Compound, Symmetry, Method, Result
Ti3Mn2CuO, Imm2, r2SCAN meta-GGA, G-modulus 94 GPa; Young's modulus E 227 GPa
Co2IrB, Pnma, r2SCAN meta-GGA, formation enthalpy -0.13 eV atom⁻¹